DFT results

| compound | symmetry | system | theory | result |
|---|---|---|---|---|
| Ru2NiGa | P4/mmm | - | GGA-PBEsol | elastic modulus C13 221.7 GPa; elastic modulus C33 321.8 GPa; elastic modulus C44 174.2 GPa; Poisson's ratio (Voigt–Reuss–Hill average) 0.310; polycrystalline P-wave velocity 6.099 km s⁻¹; polycrystalline transverse sound velocity 3.201 km s⁻¹ |
| Ge6SiC | P3m1 | - | MS0 | density of states N(E) averaged over approximately E_F ± 0.2 eV 0.055 states/eV per atom |
| La3RuZn2 | P4/mmm | -2.4% biaxial strain parallel to (001) | MACE-MPA-0 (machine-learned potential) | elastic strain energy 3.821 meV/atom; avg. in-plane stress (+ = tension) -0.984 GPa |
| Ti3Mo5 | Cmmm | - | EAM (force field) | lowest zone-center optical phonon frequency (negative if imaginary) 144.8 1/cm |
| Cu2NiSiO4 | P2/m | -0.8% [001] uniaxial strain | HSE | a-axis lattice constant 5.111 Å; unit-cell parameter b 2.818 Å; c lattice constant 5.861 Å; crystal density 5.741 g/cm³; nearest-neighbor distance averaged over all atoms 1.829 Å; shortest Cu nearest-neighbour distance 1.849 Å |
| HfZn3 | Pm-3m | - | revTPSS | density of states N(E) averaged over approximately E_F ± 0.2 eV 0.581 states/eV per atom; mean Fermi velocity ⟨v_F⟩ 4.879 10⁵ m/s |
| AgCu | R-3m | - | GGA-PBEsol | θ_D from the mean sound velocity 288.1 K |
| KLiZnS2 | I-4m2 | - | GGA-PBEsol | formation energy per atom -1.15 eV/atom |